compound; space group; case; functional; remark; top zone-centre optical mode [cm-1]
NbTiCN; No. 123; in the HfNbCN lattice; PET-MAD-S 1.6 (machine-learned potential); without LO-TO splitting; 484
Na₄AsBr; No. 139; (001) in-plane biaxial strain of -3%, no out-of-plane cell relaxation; PET-OMAD-S (machine-learned potential); without LO-TO splitting; 223
anti-NiAs-type NbN; -; [0001] axis strained uniaxially by +2%; MACE-MPA-0 (machine-learned potential); without LO-TO splitting; 587
Li2NiFeO4; I-4m2; -; MACE-MPA-0 (machine-learned potential); without LO-TO splitting; 436